[DD-PBE0] amorphous indium hafnium oxide (In:Hf = 5:1 in atomic ratio) with interstitial hydrogen (remark: a learned potential made the glass; not checked against measurements): standard deviation over samples of the transition level (+1/-1, between each charge's most stable site, counting only the hydride at -1) = 0.11 eV